We ran GGA-PBEsol on the migration of a lattice Si atom into a neighboring V_Si site in cubic NiSi$_{2}$ (Fm-3m) (2.69 Å jump with fractional vector 0, 0, 0.5) (remark: not checked against measurements; the real crystal may never be dilute in its defects) and found that its energy barrier is 1.23 eV. When a shorted capacitor of wurtzite Al0.67Sc0.33N (0001) between Al(111) electrodes (8 cation planes thick, ordered alloy with zigzag chains of the rarer cation, fcc Al strained to fit the film, abrupt single-domain model, with 1/3 N removed and 1/3 O added for each outermost cation at its top interface, polarized toward the top interface) is calculated with r²SCAN+rVV10 (remark: not checked against measurements; an electrode reconstructed), the out-of-plane zero-field polarization of the structure in the film's middle (counted from the layered hexagonal structure) is 103.9 μC/cm², the electric displacement field in the film's middle is 102.5 μC/cm² and the out-of-plane strain in the film's middle (relative to the bulk at the same in-plane lattice) is -0.2 %. When shear displacement of 1/2[1-10] across the (111) slip plane in cubic BN (F-43m) (in the shuffle set, with 10×10²⁰ free holes per cm³) is calculated with r2SCAN meta-GGA (remark: not checked against measurements), the unstable stacking fault energy (relaxed only along the normal) is 7234 mJ/m², the fraction of the slip at the energy's maximum (relaxed only along the normal) is 0.5 and the greatest restoring stress (relaxed only along the normal) is 92.95 GPa. We ran scalar-relativistic ωB97M-V on a two-atom system of uncharged Cl and W in free space (lowest electronic state found, head-on collision, by centre-of-mass energy) (remark: not checked against measurements; lacks spin-orbit coupling, which matters here) and found that its distance of closest approach (at 1 eV) is 1.723 Å, its distance of closest approach (at 3 eV) is 1.661 Å, its distance of closest approach (at 10 eV) is 1.522 Å, its distance of closest approach (at 30 eV) is 1.324 Å and its distance of closest approach (at 100 eV) is 1.063 Å. We ran r2SCAN meta-GGA on a stack of monoclinic HfO2(001) between TaN(001) electrodes (remark: one small model of the interface) and found that its number of Bader electrons gained by the electrode per interface area is -1.45 per nm². We ran scalar-relativistic r²SCAN on a two-atom system of uncharged O and Xe in free space (lowest electronic state found, positive if the Xe end is positive) and found that its dipole moment (1.8 Å apart) is 3.51 D, its dipole moment (2 Å apart) is 3.88 D, its dipole moment (2.2 Å apart) is 1.70 D, its dipole moment (2.4 Å apart) is 1.50 D, its dipole moment (2.6 Å apart) is 1.21 D and its dipole moment (2.8 Å apart) is 0.91 D. We ran rev-vdW-DF2 on BOC(CF$_{3}$)(CHC(CF$_{3}$)(O)) adsorbed on the Cu(111) surface and found that its shortest bond from adsorbate B to surface Cu is 2.02 Å, its shortest bond from adsorbate O to surface Cu is 2.12 Å, its B-O bond length within the adsorbate is 1.35 Å, its longest O-C bond length within the adsorbate is 1.34 Å, its longest C-C bond length within the adsorbate is 1.55 Å and its longest C-F bond length within the adsorbate is 1.36 Å. We ran HSE06 on r²SCAN geometries on a Zn atom (bonded to 4 O; 3.00 Å from the defect) at an O vacancy holding two H (charge 0; as two H on metals; the missing O was bonded to 4 In; nearest metals In at 2.3 Å, In at 2.6 Å, In at 2.6 Å, In at 2.8 Å and Zn at 3.0 Å) in amorphous indium zinc oxide with an atomic In:Zn ratio of 1:2 (remark: such values missed their lab check; a learned potential made the glass) and found that its quadrupole coupling C_Q of ⁶⁷Zn is 17.5 MHz.